Simulation summary

gas-phase reaction Sn(OMe)4 + HF → SnF(OMe)3 + MeOH / transition-state theory on ωB97M-V//PBE0-D3(BJ) (remark: not checked against measurements; the saddle lies below the separated products; the reactants first form a complex; the barrier from the reactants' complex may be much higher) / log10(k′/s⁻¹), with k′ the pseudo-first-order rate constant at 100 Pa co-reactant and 200 °C: 6.6 / log10(k′/s⁻¹), with k′ the pseudo-first-order rate constant at 100 Pa co-reactant and 300 °C: 5.9 / log10(k′/s⁻¹), with k′ the pseudo-first-order rate constant at 100 Pa co-reactant and 400 °C: 5.5
bcc-W(110)/hcp-Ti(0001)/bcc-W(110) trilayer with 7 atomic layers of Ti, layers bottom-up, 15:14:15 surface cells, max. strain 1.3%, close-packed directions parallel / PBEsol with spin–orbit coupling + Landauer transport (remark: the same calculation in r2SCAN missed its lab check on sharp joins of pure metals; an idealized interface) / RA: 5.02 fΩ m² / electron reflection coefficient R (mean): 78.9 % / Landauer conductance per unit area: 0.1572 ×10¹⁵ S/m²
Mo2C (dimolybdenum carbide) (Pbcn, #60), H_i migration, without tunneling correction, parallel to [001] (fastest direction), H2 pressure of 1 bar, dilute-solution approximation, ignoring compound precipitation / PBEsol + harmonic transition-state theory on rescaled r2SCAN geometries and vibrations (remark: not checked against measurements) / log₁₀[Φ/(atoms m⁻¹ s⁻¹)] at 100 °C: 10.4 / log₁₀[Φ/(atoms m⁻¹ s⁻¹)] at 400 °C: 14.3 / log₁₀[Φ/(atoms m⁻¹ s⁻¹)] at 800 °C: 16.0
gaseous W(CO)(N2), name: carbonyl(dinitrogen)tungsten / ωB97M-V//ωB97X-D3(BJ) (remark: a ground state's spin is unsure) / W 5d contribution to the orbital from which the electron is removed in vertical ionisation: 61 % / C 2p contribution to the orbital from which the electron is removed in vertical ionisation: 16 % / O 2p contribution to the orbital from which the electron is removed in vertical ionisation: 14 % / N 2p contribution to the orbital from which the electron is removed in vertical ionisation: 8 % / r_rms of the orbital vacated on vertical ionisation: 1.9 Å
adsorbate-free Mo (110) facet, surface Mo atom (bonded to 10 Mo, and to Cl of the adsorbate; 0.1 Å above the adsorbate-free surface's top heavy atom) beside intact adsorbed SiMe3Cl, surface coverage 0.89 nm⁻² / r2SCAN on r2SCAN+rVV10 geometries (remark: at best metastable, as a reacted form is lower) / atoms-in-molecules (AIM) charge on Mo in the ground state: 0.09 e / Bader atomic charge q(Mo) in the core-hole final state, hole charge counted: -0.33 e
Si2Cl6 adsorbate on a bare germanium (100) substrate, p(2×2) buckled-dimer surface, molecular adsorption, coverage 0.78 nm⁻² / r2SCAN+rVV10 (remark: at best metastable, as a reacted form is lower in r2SCAN+rVV10) / d_min(Cl_ads-Ge_surf): 2.50 Å / d_min(Si_ads-Ge_surf): 2.42 Å / largest Si-Cl bond length change, adsorbed minus free molecule: 0.193 Å / largest change in Si-Si bond length on adsorption: 0.089 Å
adsorbate-free Ru (0001) facet, F atom (bonded to Mo, and to Ru of the surface; F-Mo 2.10 Å, F-surface Ru 2.19 Å; one of 2 alike) of intact adsorbed MoF6, surface coverage 0.99 nm⁻² / r2SCAN ΔSCF on r2SCAN+rVV10 geometries (remark: not checked against measurements; at best metastable, as a reacted form is lower) / F 1s binding energy shift relative to F bonded to Mo in gas-phase MoF6 (work function of the adsorbate-free surface added): -4.86 eV / initial-state component of the F 1s binding energy shift with respect to F bound to Mo in gaseous MoF6, vacuum-referenced by adding the adsorbate-free surface's work function: -2.07 eV / final-state term of ΔBE(F 1s) vs. F bonded to Mo in gas-phase MoF6, after adding the work function Φ of the adsorbate-free surface: -2.79 eV
amorphous SiO2 with 4.1 OH per nm², reaction BuNH2 → C4H10N* + H* (by N-H scission, opening one of the surface's Si-O bonds; BuNH2 = butylamine), 1.45 nm² cell, gas at 10 Pa / transition-state theory on ωB97M-V//r2SCAN+rVV10 (remark: r2SCAN+rVV10 missed its lab check on sticking probabilities; one patch of a glass that a learned potential made; the slab has a lower form; with estimated vibrations) / lg(k/s⁻¹) for the reaction starting from the adsorbed state, 250 °C: -2.0
SiF4 on W(110) precovered with 0.5 ML O in threefold hollow sites, (2×1) cell, molecular adsorption, coverage 0.88 nm⁻² / vdW-DF2 (remark: not checked against measurements) / ΔE_ads (negative means binding): -0.30 eV
bare TiN(100) slab, reaction [C4H9S]* + TiCl4 → Cl* + [C4H9S]TiCl3* at a full inhibitor layer of butanethiol (bound by BuSH → C4H9S* + ½ H2; 5.6 per nm²), lateral cell area: 1.78 nm² / rev-vdW-DF2//r2SCAN+rVV10 (remark: not checked against measurements; in the adsorbed product the ligand only bridges to the surface; other bonds change too; the reference layer relaxed to a lower form) / reaction energy from the separated reactants to the adsorbed products: 1.70 eV
HfZrO4 (HZO) (Pc, #7), germanium substitutional on hafnium (GeHf), polar orthorhombic phase, Hf and Zr in alternate (001) planes, charge +1, spin 1/2, about C1 symmetry, nucleus: Ge with 6 O at 1.89 to 1.98 Å, part of the defect, 1.89 Å from the atom with the most spin / DFT-HSE06 (remark: the isotropic part lacks core polarization) / ⁷³Ge Fermi contact hyperfine interaction: 16.1 MHz / uniaxial part (A∥ − A_iso)/2 of the Ge-73 hyperfine tensor: 0.41 MHz
xenon–rhenium neutral-atom pair in isolation, lowest electronic state found, unrestricted calculation / scalar-relativistic r2SCAN / excess of α over β electrons at an interatomic distance of 0.4 Å: 1 / excess of α over β electrons at an interatomic distance of 0.45 Å: 1 / excess of α over β electrons at an interatomic distance of 0.5 Å: 1 / excess of α over β electrons at an interatomic distance of 0.6 Å: 1 / excess of α over β electrons at an interatomic distance of 0.7 Å: 3 / excess of α over β electrons at an interatomic distance of 0.8 Å: 1